First-principles data

With r2SCAN+rVV10, we obtain for AgSeO3 [P-1] an energy of formation of -0.52 eV per atom.